second transition state (TS2) of Zn–Se bond oxidation by Br<sub>2</sub> in water, Zn(OH)(H<sub>2</sub>O)<sub>2</sub>–SeH ZnSe model cluster, 3 further explicit waters, etchant at 1 mol/L, multistep oxidation; at this point: Zn-Se breaks and Br-Br breaks; ωB97M-V/SMD//B3LYP-D4; Zn-Se Wiberg bond order (bond to the leaving group) 0.06; intrinsic atomic orbital charge on the central Zn 1.54 e; intrinsic atomic orbital charge on the leaving Se 0.04 e